Calculated properties

With r²SCAN, we obtain for a vanadium substitutional on Ta in TaNb$_{2}$WRu$_{2}$ [P4mm, No. 99] (substituted fraction x = 1/4) a substitution energy E$_{sub}$ of 0.31 eV. With revPBE+D3(BJ), we obtain for ordered AlAs$_{0.8}$Sb$_{0.2}$ [R3m, No. 160] a conduction-band effective mass of 0.33 mₑ. With optB88-vdW, we obtain for S [Pm-3m] a bulk modulus of 80 GPa. In experiments on S (Fddd), the bulk modulus is 7.8 GPa (298 K). With r2SCAN+D3(BJ), we obtain for a (111)-oriented fluorite-type Al$_{2}$Cu surface (slab thickness = 16.5 Å) a work function Φ of 4.44 eV. With PBE, we obtain for a (10$\bar{1}$0)-oriented TaCu surface [R$\bar{3}$m, No. 166] (slab thickness = 4.8 Å) a mean distance to the closest neighbouring atom of 2.614 Å, a geometric slab thickness excluding atomic radii of 4.010 Å and a minimum nearest-neighbour distance of 2.571 Å. With PBEsol, we obtain for a 2D sheet of In$_{3}$Ga$_{3}$Se$_{4}$S$_{2}$ a ΔE$_{mix}$ vs. isostructural 2D In$_{3}$Se$_{2}$S and 2D Ga$_{3}$Se$_{2}$S of 13.65 meV per atom. With PBE, we obtain for a (10$\bar{1}$0)-oriented Na$_{2}$LiSn surface [P6$_{3}$/mmc, No. 194] (slab thickness = 8.7 Å) a work function Φ of 3.25 eV. Calculations on ordered Ta$_{0.5}$Nb$_{0.5}$P [P$\bar{6}$m2, No. 187] with PBE yield a min. optical phonon freq. at Γ (imag. as negative) of 183.0 cm^-1.